## Ni8LaSrB2 (P6/mmm, hexagonal), neon interstitial
r²SCAN results
Ne–host binding energy for a single guest atom: -4.43 eV
relaxation volume of one Ne interstitial: 11.1 Å³
total magnetic moment of the cell with one extra Ne atom relative to the pristine cell: 0.00 Bohr magnetons

## PrMg5 (P6/mmm), interstitial Ne
r²SCAN results
remark: 4f moments left out
Ne–host binding energy for a single guest atom: -1.80 eV
relaxation volume of one Ne interstitial: 15.9 Å³
total magnetic moment of the cell with one extra Ne atom relative to the pristine cell: 0.00 Bohr magnetons

## AlCo2Si2 (P-3m1, trigonal), neon interstitial
r²SCAN results
Ne–host binding energy for a single guest atom: -4.30 eV
relaxation volume of one Ne interstitial: 10.3 Å³
total magnetic moment of the cell with one extra Ne atom relative to the pristine cell: 0.00 Bohr magnetons

## PbO2 (lead(IV) oxide) (Pnma, orthorhombic), neon interstitial
r²SCAN results
Ne–host binding energy for a single guest atom: -1.55 eV
relaxation volume of one Ne interstitial: 11.8 Å³
total magnetic moment of the cell with one extra Ne atom relative to the pristine cell: 0.00 Bohr magnetons

## Hf3Ge (P4_2/n, tetragonal), neon interstitial
r²SCAN results
Ne–host binding energy for a single guest atom: -4.03 eV
relaxation volume of one Ne interstitial: 14.2 Å³
total magnetic moment of the cell with one extra Ne atom relative to the pristine cell: 0.00 Bohr magnetons

## Hf5Ge4 (Pnma), interstitial Ne
r²SCAN results
Ne–host binding energy for a single guest atom: -4.55 eV
relaxation volume of one Ne interstitial: 15.8 Å³
total magnetic moment of the cell with one extra Ne atom relative to the pristine cell: 0.00 Bohr magnetons

## InCu2Pd8 (C2/m, monoclinic), neon interstitial
r²SCAN results
Ne–host binding energy for a single guest atom: -4.77 eV
relaxation volume of one Ne interstitial: 20.7 Å³
total magnetic moment of the cell with one extra Ne atom relative to the pristine cell: 0.00 Bohr magnetons

## SnZrCu2 (P6_3/mmc, hexagonal), neon interstitial
r²SCAN results
Ne–host binding energy for a single guest atom: -4.28 eV
relaxation volume of one Ne interstitial: 13.4 Å³
total magnetic moment of the cell with one extra Ne atom relative to the pristine cell: 0.00 Bohr magnetons

## MoZnN2 (P6_3mc, hexagonal), neon interstitial
r²SCAN results
Ne–host binding energy for a single guest atom: -3.95 eV
relaxation volume of one Ne interstitial: 8.5 Å³
total magnetic moment of the cell with one extra Ne atom relative to the pristine cell: 0.00 Bohr magnetons

## L12 titanium trialuminide, neon interstitial
r²SCAN results
Ne–host binding energy for a single guest atom: -6.60 eV
relaxation volume of one Ne interstitial: 21.3 Å³
total magnetic moment of the cell with one extra Ne atom relative to the pristine cell: 0.00 Bohr magnetons

## Pt2Ir (P-3m1, trigonal), neon interstitial
r²SCAN results
remark: with the framework broken
Ne–host binding energy for a single guest atom: -7.81 eV

## ordered TiGe0.5Si1.5 (Pmmn, orthorhombic), neon interstitial
r²SCAN results
Ne–host binding energy for a single guest atom: -6.81 eV
relaxation volume of one Ne interstitial: 25.6 Å³
total magnetic moment of the cell with one extra Ne atom relative to the pristine cell: 0.00 Bohr magnetons